Simulation summary

α-cristobalite SiO2(101) with 4.9 Q3 silanols (single Si-OH) per nm², reaction O-H* + BCl3 → O-BCl2* + HCl (first ligand exchange), 1.63 nm² cell; transition-state theory on HSE06-D3(BJ)//r2SCAN+rVV10 (remark: r2SCAN+rVV10 missed its lab check on barriers; a lower path may exist; other bonds change too); log10(k/s⁻¹) from the adsorbed state at 300 °C: 8.9; log10(k/s⁻¹) from the adsorbed state at 400 °C: 9.4
Ge(100)-(2×1) with one SH and one H on each dimer, all SH on the same side of the dimer row, etch step (*Ge)2(*GeH)Ge(SH) + HF(g) + H2O(g) → (*Ge)2(*GeH)GeF + H2O(g) + H2S(g) (HF replacing SH, with H2O as the proton's relay), at a site where one Ge atom starts bonded to S at 2.26, Ge at 2.45, Ge at 2.46, Ge at 2.50 Å, 1.28 nm² cell; transition-state theory on r2SCAN+rVV10 (remark: this method missed its lab check on barriers; the products lie above the transition state); log10(k/s⁻¹) from the adsorbed state at 25 °C: -5.0; log10(k/s⁻¹) from the adsorbed state at 250 °C: 2.1; log10(k/s⁻¹) from the adsorbed state at 600 °C: 5.9
otherwise adsorbate-free InN(11-20) surface, reaction H* + H* → H2(g) (recombinative desorption) at two bonded surface atoms (In-H and N-H), 1.40 nm² cell; transition-state theory on r2SCAN+rVV10 (remark: this method missed its lab check on barriers); log10 of the rate constant in s⁻¹ at 400 °C: -1.8; log10 of the rate constant in s⁻¹ at 550 °C: 0.9; log10 of the rate constant in s⁻¹ at 700 °C: 2.8
clean GaAs (110), reaction AsH2C(CH3)3(g) → AsHC(CH3)3* + H* (dissociative adsorption; AsHC(CH3)3 goes to the Ga atom and H to the As atom) at two top atoms that face each other across a trough (bare Ga and bare As), 1.35 nm² cell; transition-state theory on r2SCAN+rVV10 (remark: this method missed its lab check on barriers); log10(k/s⁻¹) from the adsorbed state at 400 °C: 8.8; log10(k/s⁻¹) from the adsorbed state at 550 °C: 9.5; log10(k/s⁻¹) from the adsorbed state at 700 °C: 10.0